First-principles data

| formula | symmetry | method | result |
|---|---|---|---|
| TiMnCo4 intermetallic | F-43m | PBEsol+DMFT | largest persistent d-electron local moment in the paramagnet 3.560 Bohr magnetons; largest instantaneous d-electron local moment 3.715 Bohr magnetons |
| W4CoCuAl10 intermetallic | Pmmm | PBEsol+DMFT | largest persistent d-electron local moment in the paramagnet 1.342 Bohr magnetons; largest instantaneous d-electron local moment 1.735 Bohr magnetons |
| B2 MnPd | Pm-3m | PBEsol+DMFT | largest persistent d-electron local moment in the paramagnet 3.974 Bohr magnetons; largest instantaneous d-electron local moment 4.050 Bohr magnetons |
| Nb2Pd intermetallic | Fmmm | PBEsol+DMFT | largest persistent d-electron local moment in the paramagnet 0.098 Bohr magnetons; largest instantaneous d-electron local moment 1.743 Bohr magnetons; mass enhancement factor 1.107 |